Calculated properties

compound	space group	method	remark	result	experiment
AsI3	R-3	PBEsol	it relaxed far from the starting structure	formation energy -0.20 eV/atom	formation enthalpy = -58 kJ/mol (298 K)
ZnSeO₃	#61	HSE06+D3	-	theoretical bandgap energy 5.87 eV	-